Computed values

3C-SiC (space group F4̄3m, no. 216), molybdenum at the silicon position (Mo_Si) by DD-RSH-CAM => Mo–C nearest-neighbour bond length for charge +2 1.94 Å, distance of the Mo atom from the lattice site, charge +2 0.01 Å, Mo–C nearest-neighbour bond length for charge +1 1.98 Å, distance of the Mo atom from the lattice site, charge +1 0.00 Å, Mo–C nearest-neighbour bond length for charge 0 2.01 Å, distance of the Mo atom from the lattice site, charge 0 0.00 Å